transition-state theory with Eckart tunneling on PW6B95-D3(BJ)//ωB97X-D3(BJ) run on the gas-phase reaction HfCpCl3 + Si(OCH3)(OSiH3)3 → Hf(CH3O)Cl3 + Si(OSiH3)3(cyclo[CHCHCHCHCH]), second reactant: a molecular model of a methoxy group; surface modeled: silica (remark: not checked against measurements; another of the model's groups binds in the highest saddle, which may lie too low) finished: log10 of the high-pressure-limit rate constant (cm³ molecule⁻¹ s⁻¹) at 100 °C = -34.8, log10 of the high-pressure-limit rate constant (cm³ molecule⁻¹ s⁻¹) at 200 °C = -31.3, log10 of the high-pressure-limit rate constant (cm³ molecule⁻¹ s⁻¹) at 300 °C = -28.9, log10 of the high-pressure-limit rate constant (cm³ molecule⁻¹ s⁻¹) at 400 °C = -27.2
transition-state theory with Eckart tunneling on ωB97M-V//ωB97X-D3(BJ) run on gas-phase oxidative addition TaHCp2 + H2O → TaH2Cp2(OH) (remark: this method missed its lab check on rates; needs a change of spin, so may be far slower; may be far slower at low pressure; a path in another spin may be far faster; strong spin-orbit coupling is left out) finished: log10 k (k in cm³ molecule⁻¹ s⁻¹, 100 °C, singlet path, high-pressure limit) = -16.3, log10 k (k in cm³ molecule⁻¹ s⁻¹, 200 °C, singlet path, high-pressure limit) = -15.9, log10 k (k in cm³ molecule⁻¹ s⁻¹, 300 °C, singlet path, high-pressure limit) = -15.5, log10 k (k in cm³ molecule⁻¹ s⁻¹, 400 °C, singlet path, high-pressure limit) = -15.2
transition-state theory with Eckart tunneling on r²SCAN-D4//ωB97X-D3(BJ) run on gas-phase silylation Ni(Me-amd)2 + Si2H6 → Ni(Me-amd)(SiH3) + SiH3N(C(CH3)(NCH3))(CH3), Me-amd: N,N'-dimethylacetamidinate (remark: not checked against measurements; needs a change of spin, so may be far slower; another path, which needs no crossing of spins, may set the rate; a far lower saddle may exist; another path may be far faster) finished: log10 of the high-pressure rate constant k∞ (cm³ molecule⁻¹ s⁻¹) on the triplet potential energy surface at T = 100 °C = -20.2, log10 of the high-pressure rate constant k∞ (cm³ molecule⁻¹ s⁻¹) on the triplet potential energy surface at T = 200 °C = -19.0, log10 of the high-pressure rate constant k∞ (cm³ molecule⁻¹ s⁻¹) on the triplet potential energy surface at T = 300 °C = -18.1, log10 of the high-pressure rate constant k∞ (cm³ molecule⁻¹ s⁻¹) on the triplet potential energy surface at T = 400 °C = -17.5
transition-state theory with Eckart tunneling on r²SCAN-D4//ωB97X-D3(BJ) run on gas-phase ligand exchange Ru(dmpd)2 + AlCl3 → Ru(dmpd)Cl + Al(dmpd)Cl2, dmpd: 2,4-dimethylpentadienyl (remark: not checked against measurements; in ωB97M-V at 300 °C it's limited by the products' separation, so only an upper bound; overstated, as the saddle lies below the reactants) finished: log10 of the high-pressure-limit rate constant (cm³ molecule⁻¹ s⁻¹) at 100 °C = -24.0, log10 of the high-pressure-limit rate constant (cm³ molecule⁻¹ s⁻¹) at 200 °C = -20.5, log10 of the high-pressure-limit rate constant (cm³ molecule⁻¹ s⁻¹) at 300 °C = -18.2, log10 of the high-pressure-limit rate constant (cm³ molecule⁻¹ s⁻¹) at 400 °C = -16.6